Calculations on ordered Mg0.2Hg0.8O in I4/m with MACE-MPA-0 (machine-learned potential) yield a Hill shear modulus of 19.74 GPa, a modulus of elasticity (Hill average) of 53.66 GPa, an elastic constant C11 of 71.21 GPa, an elastic constant C12 of 47.51 GPa, an elastic constant C13 of 73.57 GPa and an elastic constant C33 of 126.2 GPa.
With HSE06 hybrid DFT, we obtain for Ag_Zn in Ni6Zn2C in Fm-3m (1 out of 8) (remark: doubtful) a DOS near EF (about ±0.4 eV) of 0.202 states/eV per atom.
With r2SCAN meta-GGA, we obtain for Bi2AsTe in R-3m (remark: doubtful) a DOS near EF (about ±0.2 eV) of 0.611 states/eV per atom and a mean magnitude of the group velocity on the Fermi surface of 9.277 10⁵ m/s.
With HSE06 hybrid DFT, we obtain for Ga_Zn in Sr2Ag3Zn in Fmmm (1 out of 6) a DOS near EF (about ±0.4 eV) of 0.463 states/eV per atom.
Calculations on Ge_Si in Zr3SiN in Cmcm (1 out of 6) with r2SCAN meta-GGA yield a DOS near EF (about ±0.4 eV) of 0.445 states/eV per atom.
Calculations on Zn_Cu (site 1 of 2) in enargite-type Cu3SbS4 (1 out of 12) with DFT-LDA yield a DOS near EF (about ±0.4 eV) of 0.349 states/eV per atom.
Calculations on Zr substituting for Ti in TiAgZn6 in P4/mmm (1 in 4) with DFT (PBEsol) yield a DOS near EF (about ±0.4 eV) of 0.354 states/eV per atom.
Calculations on the (001) surface plane of TiBi4 in C2/c (4.5 Å slab) with r2SCAN meta-GGA yield a work function φ of 3.95 eV.
With TASK, we obtain for a 2D slab of SiBiTe3 in P-31m (2L) an ionization energy of 5.23 eV.
Calculations on WMn2Si in Fm-3m with WC (remark: doubtful) yield a DOS near EF (about ±0.2 eV) of 0.401 states/eV per atom.
With AM05, we obtain for ZrCo2BSi in I4mm a DOS near EF (about ±0.4 eV) of 0.553 states/eV per atom.
Calculations on the (110) surface plane of Lu2Zr2O7 in C2/m (10.9 Å slab) with r²SCAN+rVV10 yield an ionization energy of 6.79 eV.